crystal  symmetry  functional  remark  effective mass of electrons [m_0]
rhombohedral zinc indium selenide (Zn<sub>3</sub>In<sub>2</sub>Se<sub>6</sub>)  R3  LDA+U  -  0.10
CsAg2I3  Immm  WC  doubtful  0.37
monoclinic strontium scandate  C2/m  mTASK  -  1.94
cubic scandium niobate  F-43m  vdW-DF3-opt1  -  1.01
rhombohedral CsMgN<sub>3</sub>O<sub>6</sub>  R3  r2SCAN+D4  doubtful  3.99
Y3AgO6  P2/m  rMS-RPBEl  -  1.05
tetragonal In<sub>4</sub>AsPSb<sub>2</sub>  I-4  HSE06  -  0.03
rhombohedral Ga<sub>3</sub>AlP<sub>3</sub>Sb  R3m  GGA-PBEsol  -  0.13
HgPb3S2Te2  Cm  r²SCAN  doubtful: the gap is so narrow that the bands may be inverted  0.16
monoclinic P<sub>2</sub>SSe<sub>2</sub>  C2/m  LDA  doubtful: it relaxed to a cell whose proportions differ from the given one's by over 8%  0.16
trigonal lead tin zinc telluride (Pb<sub>2</sub>Sn<sub>2</sub>ZnTe<sub>5</sub>)  P3m1  HLE17  -  0.25
monoclinic potassium sodium thallium chloride (KNaTl<sub>2</sub>Cl<sub>4</sub>)  P2/m  mBEEF  -  0.82
triclinic Mo<sub>4</sub>Se<sub>5</sub>STe<sub>2</sub>  P1  LDA  -  0.62
tetragonal Ba<sub>3</sub>GeSe<sub>5</sub>  I4/mcm  GGA-PBEsol  -  0.52
TaRuAs  F-43m  MGGAC  -  0.32
monoclinic Cd<sub>2</sub>Si<sub>2</sub>PSb<sub>2</sub>As  C2  r2SCAN+SOC  -  0.09
orthorhombic aluminum tantalum niobium oxide (Al<sub>2</sub>TaNbO<sub>8</sub>)  Immm  SG4  -  0.87
tetragonal potassium sodium sulfide (K<sub>3</sub>NaS<sub>2</sub>)  P-4m2  MGGAC  -  0.39
hexagonal SrHOI  P6<sub>3</sub>mc  r2SCAN+D4  -  0.36
rhombohedral magnesium lutetium hafnium oxide (MgLu<sub>2</sub>HfO<sub>6</sub>)  R-3  WC  -  0.44
orthorhombic BeCd<sub>4</sub>SSe<sub>4</sub>  Imm2  r²SCAN  -  0.14
triclinic MgZn<sub>3</sub>Si<sub>4</sub>As<sub>8</sub>  P1  LDA  -  0.09
triclinic Cs<sub>6</sub>B<sub>2</sub>AsP<sub>3</sub>  P1  GGA-PBEsol  doubtful: two programs disagree under PBEsol  0.63
monoclinic cesium vanadium bromide (CsVBr<sub>6</sub>)  C2/m  r²SCAN  doubtful  2.00
tetragonal Al<sub>4</sub>P<sub>3</sub>As  P-4m2  TASK  -  0.30
CsOsF6  R-3m  HISS  -  6.06
MgCdZn3O5  R3m  r²SCAN  -  0.21
tetragonal lithium zinc tin telluride (Li<sub>2</sub>ZnSnTe<sub>4</sub>)  I-42m  BEEF-vdW  doubtful  0.13
orthorhombic TiGeSi<sub>2</sub>O<sub>8</sub>  Immm  r²SCAN  -  1.17
Mg3AsCl3  Pm-3m  LDA  -  0.32
tetragonal magnesium beryllium tin phosphide (MgBeSn<sub>2</sub>P<sub>4</sub>)  I-4  GGA-PBEsol  doubtful  0.25
orthorhombic scandium aluminum nitride (Sc<sub>2</sub>Al<sub>3</sub>N<sub>5</sub>)  Imm2  r²SCAN  doubtful  0.84